First-principles data

According to transition-state theory on HSE06-D3(BJ)//r²SCAN+rVV10, the reaction O-[C3H9Si]* + AlEt3 → O-AlEt2* + [C3H9Si]Et (AlEt3 = triethylaluminium) at a full inhibitor layer of (dimethylamino)trimethylsilane (bound by SiMe3(NMe2) + H* → SiC3H9* + C2H7N; 2.8 per nm²), less one molecule per cell, on amorphous SiO2 with 4.1 OH per nm² (1.45 nm² cell, gas at 10 Pa) (remark: not checked against measurements; one patch of a glass that a learned potential made; the slab has a lower form; with estimated vibrations) has a log10 of the net rate per site in s⁻¹, ignoring competing reactions (150 °C) of -18.9, a log10 of the net rate per site in s⁻¹, ignoring competing reactions (250 °C) of -15.7 and a log10 of the net rate per site in s⁻¹, ignoring competing reactions (350 °C) of -13.5.